Computed values

formula; space group; system; functional; remark; result
Ni; Fm-3m; free-standing 1.21 nm thick (100) film, 7 atomic layers; RPBE on rescaled PBEsol geometries; not checked against measurements; "E − E_bulk per atom at 0 K 0.221 eV/atom; (E − E_bulk)/A at 0 K (A the nominal surface area) 1.96 J/m²"
fcc Rh Σ3(112)[1-10] symmetrical tilt grain boundary with Zn solute; -; most energetically favourable site, 1 impurity atom per 0.71 nm²; DFT-r2SCAN; -; "minimum Zn-Rh distance from the solute 2.58 Å; Zn solute charge from Bader analysis 0.47 e; Voronoi polyhedral volume of the Zn solute atom 13.8 Å^3"
GaN; -; Si_Ga-V_Ga pair, energetically preferred configuration in each charge state; DFT-HSE06; "the spin is unsure; not checked against measurements"; "(1-/0) CTL above the VBM 1.50 eV; pressure dependence of the (0/-1) level above EV, d(ET − EV)/dP -1 meV/GPa; d(EC − ET)/dp, 0/-1 level 39 meV/GPa"
IrO2; P42/mnm; vacancy-mediated migration of Na, substitutional on the Ir site, paired with V_Ir; optB86b-vdW on r2SCAN geometries; "the same calculation in r2SCAN missed its lab check; a structure wasn't relaxed in its final electronic state; a saddle isn't fully relaxed"; diffusion activation energy at constant vacancy concentration 3.81 eV